The initial uptake of Mo(CO)6 with no inhibitor on bare Mo(110) versus amorphous Si2N2O with 1.7 NH2, 3.4 OH and 3.4 NH per nm² (precursor supplied at 10 Pa) was studied in transition-state theory on rev-vdW-DF2//r2SCAN+rVV10 (no better than guessing on published processes) (remark: this method missed its lab check on sticking probabilities; first steps on ideal surfaces, not a film's selectivity; one patch of a glass that a learned potential made; the slab has a lower form; this approach missed its lab check on selectivity; uptake on Mo(110) may be too high), where its lg of the substrate-to-substrate uptake rate ratio, Mo(110) divided by Si2N2O, T = 150 °C equals 13.3, its lg of the substrate-to-substrate uptake rate ratio, Mo(110) divided by Si2N2O, T = 250 °C equals 11.5 and its lg of the substrate-to-substrate uptake rate ratio, Mo(110) divided by Si2N2O, T = 350 °C equals 10.3.